According to r2SCAN meta-GGA, TiAl (P4/mmm) (L10 structure, in biaxial tension in (001), equal strains in the plane, free along its normal) (remark: run without spin, though a magnetic state lies lower at the highest stress; past the first instability in r2SCAN) has a smallest titanium–aluminum separation at maximum stress between atoms that were neighbours at zero strain of 2.82 Å and a max. Ti-Al interatomic distance at max. stress (zero-strain neighbor list) of 2.82 Å.